## SrCuSb [#194], Nd_Sr center
r²SCAN+rVV10 with HSE06 band edges results
unpaired electron count excluding 4f shells at charge +1: 0.00
unpaired electron count excluding 4f shells at charge 0: 1

## Zr2Ru3Sb2 [R3m], (01-15) surface, ending in Ru over Zr and Ru, from the bulk band edges
HSE06 results
valence band maximum below the vacuum level: 3.86 eV

## Ru₀.₁₂₅Zr₀.₈₇₅O₂ [#14], statistically disordered mixed crystal
r2SCAN results
ΔH_mix: 45.2 meV atom⁻¹
symmetric Margules parameter W: 1.240 eV per shared site
total spin moment per atom: 0.00 Bohr magnetons per atom
density: 5.89 g/cc
unit-cell volume increase over the Vegard value: 0.8 %

## CuScHfS₄ [#74], F_S center, 8i position, fractional coordinates 0.24, 0.25, 0.01
r²SCAN with HSE06 band edges results
remark: further charges may be stable
ε(+1/0) − Ev: 0.89 eV
Ec − ε(+1/0): 0.01 eV

## La6WO12 [R-3], La on W's site
r²SCAN with HSE06 band edges results
remark: further charges may be stable
number of unpaired electrons (q = -2): 1
number of unpaired electrons (q = -3): 0.00

## scheelite-type SrMoO₄, Nb_Mo center
HSE06 results
remark: further charges may be stable
ε(+1/-1) − Ev: 1.50 eV
Ec − ε(+1/-1): 3.74 eV

## CuInZrSe3 [Cmcm], Al on Zr's site, in the growth that favours it most
r²SCAN with HSE06 band edges results
formation energy with the Fermi level at midgap: 0.86 eV

## Ca₄MgRh [#15], (001)-oriented surface, terminated by Mg (out of MgRh) over Ca and, on the other side, terminated by Rh (out of MgRh) over Ca
r2SCAN results
averaged surface energy E_surf: 0.70 J/m2
directionally averaged mean tensile surface stress f: 0.3 N/m